Calculated properties

crystal, symmetry, theory, result
lithium lanthanum samarium selenide (Li3LaSm2Se6), C2/m, r2SCAN meta-GGA, "effective mass of holes along c* 0.38 mₑ; b-axis hole mass mh,b 2.0 mₑ; effective hole mass parallel to a 2.0 mₑ"
palladium scandium fluoride (PdScF6), P-1, r2SCAN meta-GGA, hole effective mass along a direction 22° from [1−10] 8.2 mₑ; effective mass of holes at 5° to the c-axis 24 mₑ
C14H14N4S4, C2/c, r2SCAN+rVV10, "effective mass of holes at 5° to the c-axis 5.5 mₑ; b-axis hole mass mh,b 6.8 mₑ"
K2HfO6H6, R-3, r2SCAN+rVV10, hole effective mass mh* in the (001) plane 7.0 mₑ; hole eff. mass (c direction) 8.0 mₑ
Ga2HgSe3S, P1, r2SCAN+rVV10, hole effective mass along a direction 22° from [1−1−1] 0.48 mₑ; effective mass of holes at 18° to the bc-plane normal 0.96 mₑ; hole effective mass along a direction 6° from [01−1] 1.2 mₑ
Mg2SCl2, P-3m1, r2SCAN+rVV10, hole effective mass mh* in the (001) plane 0.93 mₑ
Tl3Ba2PaS6, C2/m, r2SCAN+rVV10, "effective mass of holes along c* 0.48 mₑ; effective hole mass parallel to a 0.95 mₑ; b-axis hole mass mh,b 1.1 mₑ"
rubidium potassium plutonium oxide (Rb2KPu3O12), R-3m, r2SCAN meta-GGA, hole effective mass mh* in the (001) plane 5.2 mₑ; hole eff. mass (c direction) 5.4 mₑ
magnesium manganese selenide (Mg3MnSe4), Pmn2_1, r2SCAN+rVV10, "b-axis hole mass mh,b 2.0 mₑ; hole eff. mass (c direction) 2.9 mₑ; effective hole mass parallel to a 4.7 mₑ"
C24H34N2O10, P-1, r2SCAN+rVV10, effective hole mass parallel to a 5.0 mₑ
C10H15NO2S, P2_1, r2SCAN+rVV10, "effective hole mass parallel to a 2.3 mₑ; b-axis hole mass mh,b 3.0 mₑ"
CsGaSe2O8, P-3, r2SCAN meta-GGA, hole effective mass mh* in the (001) plane 5.7 mₑ; hole eff. mass (c direction) 3.0 mₑ